Computed values

Q: What does HSE06 give for the (100) surface of SrMgAg in P4/nmm (9.1 Å film)?
A: The calculated VBM–CBM gap is 0.00 eV.

Q: What does HSE06 give for the (10-10) surface of IrF3 in R-3c (4.3 Å film)?
A: The calculated VBM–CBM gap is 0.00 eV.

Q: What does r2SCAN+rVV10 give for Ba2CaMgCd2P2As2 in Cm?
A: The calculated VBM–CBM gap is 1.09 eV.

Task: estimate the GW (G0W0 from PBEsol) result for orthorhombic ordered Al0.75Ga0.25Sb0.5As0.5 in Cmm2.
Answer: calculated VBM–CBM gap 0.99 eV

Q: What does r2SCAN give for monoclinic ordered Y3Ag2Al0.5Ga0.5 in C2/m?
A: The calculated VBM–CBM gap is 0.00 eV.

Q: What does HSEsol give for a (0 1 0)-oriented orthorhombic Mg3In2Ga surface in Cmmm (film 20.4 angstroms in thickness)?
A: The calculated VBM–CBM gap is 0.00 eV.

Q: What does HSE06 give for Ti3Pt2NiSi3 in P3m1?
A: The calculated VBM–CBM gap is 1.34 eV.

Q: What does HSE06 give for a (1 1 0)-oriented cubic MgZrPdCu surface in F-43m (film 6.8 angstroms in thickness)?
A: The calculated VBM–CBM gap is 0.00 eV.

Q: What does HSE06 give for the (311) surface of L12 FePd3 in Pm-3m (6.9 Å film)?
A: The calculated VBM–CBM gap is 0.00 eV.
When bulk FePd3 (Pm-3m) is measured, the band gap is 0 eV (a metal, no gap).

Q: What does SCAN0 give for monoclinic ordered Sn0.5Ge0.5S0.25Se0.75 in Cm?
A: The calculated VBM–CBM gap is 1.04 eV.

Task: estimate the HSE03 result for orthorhombic LiCu2Ag2Zn4 in Immm.
Answer: calculated VBM–CBM gap 0.00 eV

Q: What does HSE12s give for monoclinic ScAg3AsPO8 in Cm?
A: The calculated VBM–CBM gap is 3.31 eV.

Q: What does r2SCAN+rVV10 give for monoclinic Bi2Te2Se in C2/m?
A: The calculated VBM–CBM gap is 0.51 eV.
When Bi2Te2Se (R-3m) is measured, the band gap is 0.3 eV.

Task: estimate the SG4 result for monoclinic Ba2Ir3O8 in C2/m.
Answer: calculated VBM–CBM gap 0.00 eV

Q: What does PBEsol give for Ca4CuAg3Te4F4 in I-42m?
A: The calculated VBM–CBM gap is 1.39 eV.

Q: What does HSE06 give for a (0 1 0)-oriented monoclinic LiCrGe2O6 surface in C2/c (film 8.5 angstroms in thickness)?
A: The calculated VBM–CBM gap is 3.35 eV.

Q: What does TASK give for Co2AuCuN in P4/mmm?
A: The calculated VBM–CBM gap is 0.00 eV.

Q: What does HSE12+SOC give for a slab cut parallel to the (100) plane of Sc2AlN3 (parent-cubic {211} orientation, thickness of about 11 Å, with replacement of the outermost scandium by yttrium)?
A: The calculated VBM–CBM gap is 0.00 eV.

Task: estimate the PBEsol result for a (0 1 0)-oriented orthorhombic FeIr3Zn2 surface in Cmmm (film 6.3 angstroms in thickness).
Answer: calculated VBM–CBM gap 0.00 eV

Q: What does rev-vdW-DF2 give for hexagonal Au2Bi3 in P6_3/mmc?
A: The calculated VBM–CBM gap is 0.00 eV.

Q: What does HSE06 give for orthorhombic KY2MnO5 in Immm (remark: doubtful)?
A: The calculated VBM–CBM gap is 1.18 eV.

Task: estimate the HSE06 result for rhombohedral Pb2Cd2SnSe5 in R-3m.
Answer: calculated VBM–CBM gap 0.85 eV

Task: estimate the r2SCAN result for a (0 0 1)-oriented orthorhombic CaCuO2 surface in Cmcm (film 7.7 angstroms in thickness).
Answer: calculated VBM–CBM gap 0.63 eV
Experimentally, bulk CaCuO2 (P4/mmm) has a band gap of 1.5 eV.

Q: What does HSE06 give for a (0 1 0)-oriented monoclinic Zr2TiC2 surface in C2/m (film 7.0 angstroms in thickness)?
A: The calculated VBM–CBM gap is 0.00 eV.

Task: estimate the HSE06 result for monoclinic ordered LiBiSe0.5S0.5 in Pm.
Answer: calculated VBM–CBM gap 0.00 eV

Q: What does r2SCAN+D4 give for a (10-11)-oriented trigonal SrLa2 surface in P-3m1 (film 18.6 angstroms in thickness)?
A: The calculated VBM–CBM gap is 0.00 eV.

Task: estimate the rev-vdW-DF2 result for a slab cut parallel to the (10-10) plane of Ca6AuSb2 (~14 Å thick, indexed on the ordered crystal's axes, outermost Ca replaced by La).
Answer: calculated VBM–CBM gap 0.00 eV

Task: estimate the HISS result for a (1 0 0)-oriented orthorhombic V4NiGa surface in Cmmm (film 3.9 angstroms in thickness).
Answer: calculated VBM–CBM gap 0.00 eV

Task: estimate the vdW-DF-C09 result for orthorhombic V2Cr2GaSe8 in Imm2.
Answer: calculated VBM–CBM gap 0.00 eV

Q: What does sX-LDA give for cubic Ca6Sn2O in Fm-3m?
A: The calculated VBM–CBM gap is 0.33 eV.

Task: estimate the optB88-vdW result for a slab cut parallel to the (110) plane of YSc2Cu (~8 Å thick, indexed on the ordered crystal's axes).
Answer: calculated VBM–CBM gap 0.00 eV

Task: estimate the HSE03+SOC result for a free-standing 2D crystal of monoclinic HfTeSe4 in C2/m (3 ML).
Answer: calculated VBM–CBM gap 0.94 eV